Calculated properties

formula	symmetry	theory	result
YMnCrO₆	P3̄1c	r2SCAN+U	Mn local moment 2.57 μ_B; Cr local moment 1.14 μ_B; O local moment -0.05 μ_B
La₈CoPd₂	C2/m	r2SCAN	Co local moment 0.18 μ_B
MnPd6Ge	P4/mmm	r2SCAN	Mn local moment 4.19 μ_B
MnIr₆In₅	Cmmm	r2SCAN	Mn local moment 4.06 μ_B